Simulation summary

According to DFT-LDA, Sc-doped polar orthorhombic HfO₂ (Pca2₁) with Sc on 12.5% of cation sites and charge-compensating vacancies on 3.12% of O sites ((111) epitaxial film, -2% biaxial strain, alloy modeled by one Hf₂₈Sc₄O₆₂ SQS) (remark: not checked against measurements) has a mean static permittivity (at fixed strain) of 22.3, a static permittivity normal to the film (at fixed strain) of 23.3, a mean optical permittivity of 5.10, a static permittivity along the long axis a (at fixed strain) of 19.0, a static permittivity along b (at fixed strain) of 21.8 and a static permittivity along the polar axis c (at fixed strain) of 26.2.
At the r2SCAN+rVV10 level, the reaction Pt(MeCp)Me3 → C9H15Pt* + H* (dissociative adsorption) on clean iridium (111) surface (surface cell area 1.02 nm²) (remark: this method missed its lab check on barriers) shows an activation barrier (from the adsorbed state) of 0.53 eV, a transition-state energy (relative to the separated reactants) of -0.80 eV, a reverse barrier of 1.03 eV and an overall barrier (largest rise from any state to a later one) of 0.53 eV.
At the r2SCAN-D4//ωB97X-D3(BJ) level, the dissociation of an isolated NiClBr molecule into NiBr and Cl⁻ upon capture of a free electron (remark: not checked against measurements) shows a thermochemical threshold energy at 0 K of 0.66 eV.
At the r2SCAN on r2SCAN+rVV10 geometries level, a surface Ti atom (bonded to 5 N, and to 2 C of the adsorbate; 0.1 Å below the adsorbate-free surface's top heavy atom; one of 2 alike) beside intact adsorbed pyridine on clean (100)-oriented TiN surface (surface concentration Γ = 0.86 nm⁻²) shows a Bader charge of Ti (ground state) of 1.84 e and a Bader charge of Ti (with the core hole, counting its charge) of 1.46 e.
At the rev-vdW-DF2//r2SCAN+rVV10 level, CF₃ adsorbed on the α-cristobalite SiO₂ (101) surface (4.9 single silanols nm⁻²) (coverage 0.61 per nm², reacted: split into CHOF2 (with OH from the surface, unbound) and F (on Si), 1 C-F bond opened) (remark: the same calculation in r2SCAN+rVV10 missed its lab check; other products may be lower) shows a reactive adsorption energy from the gas (negative if exothermic) of -1.08 eV.
At the RPBE level, an isolated P adatom on Cu(111) (remark: not checked against measurements) shows an adsorption energy from the free atom (negative if bound) of -3.291 eV.
According to rev-vdW-DF2, CH₃N(CH₃)CCH₂* dissociation to CH₃N(CH₃)CCH* + H* on the NiAl(110) surface exposing both Al and Ni has a C-H distance in the transition state (breaking bond) of 1.64 Å, a magnitude of the transition state's imaginary frequency (rigid slab) of 755 cm-1, a net Bader charge on the adsorbate in the transition state of -1.14 e and a zero-point correction to the forward barrier of -0.18 eV.
At the DFT (PBEsol) level, perovskite-phase SrHfO₃ (film orientation: (111), biaxial strain: +2%, SG: P21/c) (remark: not checked against measurements) shows a lowest zone-center optical phonon (20-atom cell, no LO-TO splitting) of 83 cm-1 and a highest zone-center optical phonon (20-atom cell, no LO-TO splitting) of 785 cm-1.
At the ωB97M-V//ωB97X-D3(BJ) level, the product complex of the gas-phase reaction Si(OCH3)3(CH2CH2CH3) + SiF(OSiH3)3 → SiF(OCH3)2(CH2CH2CH3) + Si(OCH3)(OSiH3)3 (singlet; second reactant: a molecular model of a fluoride; surface modeled: silica) (remark: not checked against measurements) shows an enthalpy at 298 K relative to the separated reactants of -39.3 kJ/mol.
At the RPBE//rev-vdW-DF2 level, the bond scission of adsorbed RhO(CH₂CHCHCH₂) that gives Rh(CH₂CHCHCH₂)* and O* on rhodium (111) (remark: the saddle has no imaginary mode on a rigid slab; DFT didn't follow the whole path; the top lies below the separated reactants or products) shows an activation barrier from the adsorbed reactant of -0.05 eV.
At the r2SCAN meta-GGA level, diffusion of the Sn_Si-V_Si complex in 4H-carborundum (path: the lowest for long-range travel within one plane, charge -2) (remark: a rival form or path lies close; the supercell may bias an open shell's anisotropy; not checked against measurements) shows a migration barrier at a hydrostatic volume change of -1.5% of 2.967 eV, a migration barrier at a hydrostatic volume change of +1.5% of 3.017 eV, a migration barrier at -2% biaxial strain in the (001) plane of 2.952 eV, a migration barrier at +2% biaxial strain in the (001) plane of 3.042 eV, a migration barrier at -1% strain under uniaxial stress along [100] in the most favourable orientation of 2.816 eV and a migration barrier at +1% strain under uniaxial stress along [100] in the most favourable orientation of 2.915 eV.
According to r2SCAN+rVV10, epitaxial Ni strained to the in-plane lattice of Au(110) has a biaxial misfit strain (positive if stretched) (against its own fcc (110)) of 18.3 %.
At the r2SCAN meta-GGA level, the vacancy–H complex (V_N–Hᵢ) in beta-trisilicon tetranitride (charge -2, on the N site with 3 Si at 1.73 to 1.74 Å, atom: N with 3 Si at 1.69 to 1.95 Å, 2.5 Å from the defect) shows a Bader charge of N (ground state) of -2.27 e and a change in the Bader charge of N (from the perfect crystal) of 0.04 e.
At the HSE06 on r2SCAN geometries level, an O atom (bonded to 2 In and 2 Zn; 3.70 Å from the defect) at an O vacancy holding one H (charge -1; as H on metal; the missing O was bonded to 3 In; nearest metals In at 1.6 Å, In at 2.1 Å, In at 2.2 Å, Ga at 2.9 Å and Ga at 3.5 Å) in a-InGaZnO₄ cooled at a rate of 3 × 10¹² K/s (remark: such values missed their lab check; a learned potential made the glass; metals trap two of the electrons, and in HSE06 such forms are almost never as stable as charge +1) shows a quadrupole coupling C_Q of ¹⁷O of 2.82 MHz.
At the DD-PBE0 on HSE06 geometries level, N in an interstitial position in gallium(III) arsenide (charge 0, spin 1/2, about C2v symmetry, nucleus: Ga with 4 As at 2.46 to 2.49 Å, 6.28 Å from the atom with the most spin, mean of 2 alike) (remark: the isotropic part lacks core polarization) shows an isotropic ⁶⁹Ga hyperfine coupling a of 29.6 MHz and an axial ⁶⁹Ga hyperfine coupling b (A∥ = a + 2b) of 2.24 MHz.
At the PBE0-D3(BJ)/SMD//B3LYP-D4 level, aqueous Ga-O scission with the HF/H₃O⁺ pair as the etchant (Ga(OH)F(H₂O)-OGa(OH)₂(H₂O) cluster for Ga₂O₃) (3 extra explicit H2O, [preassociated etchant] = 1 M, via initial coordination of the entering group to the metal) (remark: this method missed its lab check; the metal has fewer neighbors than in many solids, so may react far more easily than its film; the metal may hold too few waters; ωB97M-V's barriers on metals are below measured ones; forms with a further bridge, which can be much lower, were left out) shows a Gibbs energy barrier at 25 °C (largest rise from the reactants or any minimum reached first) of 38.9 kJ/mol and a log10 of the Eyring rate per bond in s⁻¹ (25 °C, 1 mol/L of preassociated etchant) of 6.0.
According to HSE06 + Boltzmann transport with a constant mean free path, the Pd-Tl compound PdTl₂ [I4/mcm] (relaxed using the r2SCAN functional) (remark: not checked against measurements) has a transverse orbital magnetoresistance Δρ/ρ (averaged over three axes, with field times mean free path at 100 T nm) of 2.9 %, a transverse orbital magnetoresistance Δρ/ρ (averaged over three axes, with field times mean free path at 1000 T nm) of 87 %, a longitudinal orbital magnetoresistance Δρ/ρ (averaged over three axes, with field times mean free path at 100 T nm) of 1.4 % and a longitudinal orbital magnetoresistance Δρ/ρ (averaged over three axes, with field times mean free path at 1000 T nm) of 28 %.
According to PBEsol ΔSCF on r2SCAN+rVV10 geometries, an F atom (bonded to C, and to Mo of the surface; one of 3 alike) of intact adsorbed hexafluorobutadiene on Mo(110)-(2×1) with 0.5 ML of O in threefold hollow sites (surface concentration Γ = 0.89 nm⁻²) (remark: its lab check passed, but had no case like this; a bond of the surface opens) has a core-level F 1s binding energy (from the Fermi level, calibrated to one measured line) of 685.94 eV.
According to ωB97M-V//r2SCAN+rVV10, the reaction O-H* + GaMe3 → O-GaMe2* + CH4 (first ligand exchange) on hydroxylated monoclinic ZrO2(-111), with 2.3 terminal OH, 2.3 bridging OH and 2.3 H2O per nm² (surface cell area 1.33 nm²) (remark: r2SCAN+rVV10 missed its lab check on barriers) has a transition-state energy (relative to the separated reactants) of -0.22 eV and a reverse barrier (from the adsorbed products) of 2.13 eV.
At the transition-state theory on rev-vdW-DF2//r2SCAN+rVV10 level, the reaction Ti(NMe2)4 → C8H23N4Ti* + H* (by C-H scission; Ti(NMe2)4 = tetrakis(dimethylamido)titanium) at a full inhibitor layer of (dimethylamino)trimethylsilane (bound by SiMe3(NMe2) → SiC5H14N* + ½ H2; 1.9 per nm²) on bare Ru(0001) (1.57 nm² cell, gas at 10 Pa) (remark: not checked against measurements; the inhibitors move aside, over an unknown barrier; with estimated vibrations) shows a Arrhenius activation energy of the reaction from the adsorbed state (250 °C) of 1.29 eV, a log10 of the rate constant of the reaction from the adsorbed state in s⁻¹ (250 °C) of -4.3, a log10 of the reverse rate constant in s⁻¹ (250 °C) of 8.0 and a log10 of the reaction probability per collision (250 °C) of -18.6.
According to r2SCAN-D4//PBE0-D3(BJ), the gas-phase reaction La(iBu)3 → La(iBu)2 + iBu (remark: not checked against measurements) has a bond dissociation enthalpy at 298 K of 258.1 kJ/mol.
According to r2SCAN+rVV10, pseudomorphic magnesium on a bare ZrN (100) surface has a biaxial misfit strain (positive if stretched) (against fcc (100) at the same volume per atom) of 2.2 %.
According to RPBE, regular Zn-O bond near the a-HfO₂/a-InGaZn₄O₇ interface (0.2 Å into the amorphous HfO2 from interface 1, total charge 0, reaction: among the atoms of Zn-O + H2O, a step that breaks O-Hf and O-H and forms Ga-O, Zn-O, Zn-O, O-Hf and O-H) (remark: one path at one site in one model; a more direct path may be much lower; the products have a lower arrangement; not checked against measurements) has a reverse barrier of 0.12 eV.
At the r2SCAN ΔSCF on HSE06 geometries level, an O atom (bonded to 3 Hf at 2.11 to 2.38 Å and 1 In at 2.14 Å; 1.5 Å into the amorphous HfO2 from the interface) in a stack of HfO2 on In-terminated InP(001) (remark: atoms' shifts narrowly missed their lab check; one small model of the interface) shows a core-level O 1s binding-energy shift (relative to the mean line inside the amorphous HfO2) of 0.11 eV.